According to PBE, MgZnO2 (P3m1) (-1.5% biaxial strain in the (0001) plane) has an energy relative to the unstrained cell of 3.487 meV/atom and a mean in-plane stress, positive in tension of -2.907 GPa.

According to PBE, In3Ga3As5Sb (Cm) (uniaxial strain ε = +1.5% along [010]) has an energy relative to the unstrained cell of 1.344 meV/atom and a uniaxial stress, positive in tension of 1.113 GPa.

At the GFN1-xTB (tight binding) level, ordered In0.75Ga0.25N (P-43m) (biaxial ε_∥ = +3.6%, (110) plane) shows an energy relative to the unstrained cell of 17.83 meV/atom and a mean in-plane stress, positive in tension of 4.782 GPa.

At the RPBE level, BiSn (Fm-3m) (uniaxial strain ε = -1% along [110]) shows an energy relative to the unstrained cell of 0.138 meV/atom and a uniaxial stress, positive in tension of -0.172 GPa.

According to RPBE, ordered Ge0.75Si0.25 (P-3m1) (uniaxial strain ε = +0.8% along [0001]) has an energy relative to the unstrained cell of 0.657 meV/atom and a uniaxial stress, positive in tension of 1.074 GPa.

According to LDA, Sn2GeSe3 (P-3m1) (biaxial ε_∥ = +3%, (10-10) plane) has an energy relative to the unstrained cell of 12.81 meV/atom and a mean in-plane stress, positive in tension of 2.781 GPa.

At the PBE level, ε-CoSi (biaxial ε_∥ = +0.8%, (111) plane) shows an energy relative to the unstrained cell of 1.871 meV/atom and a mean in-plane stress, positive in tension of 3.259 GPa.

At the PBE level, W3Mo2 (Fmmm) (-2% biaxial strain in the (001) plane) (remark: doubtful) shows an energy relative to the unstrained cell of 21.46 meV/atom.

At the LDA level, AgCuS (Cmcm) (-3.6% biaxial strain in the (010) plane) (remark: doubtful: it relaxed to a cell whose proportions differ from the given one's by over 8%) shows an energy relative to the unstrained cell of 12.43 meV/atom and a mean in-plane stress, positive in tension of -3.534 GPa.

At the MACE-MPA-0 (machine-learned potential) level, ordered InTe0.5S0.5 (Fmmm) (+2.4% [100]/[010] shear strain) shows an energy relative to the unstrained cell of 0.088 meV/atom and a shear stress of 0.059 GPa.

According to GFN1-xTB (tight binding), CuAu-ordered GaAlAs2 (P-4m2) (+2% uniaxial strain along [001], other dimensions held) has an energy relative to the unstrained cell of 2.399 meV/atom and a uniaxial stress, positive in tension of 1.658 GPa.

According to PET-OMAD-S (machine-learned potential), BaSrZrNbO6 (P4mm) (biaxial ε_∥ = +1.2%, (100) plane) has an energy relative to the unstrained cell of 4.402 meV/atom and a mean in-plane stress, positive in tension of 4.176 GPa.